RuAl(100) (Pm-3m) on Pt2Si(100) (I4/mmm) | r2SCAN+rVV10 | work of separation (WoS) 4.15 J/m² | minimum interfacial distance 2.29 angstrom | junction contact potential -0.73 eV
CuPd(110) on SnO2(101) (rutile structure) | r2SCAN+rVV10 with HSE06 band edges | E_c − E_F at the interface 0.16 eV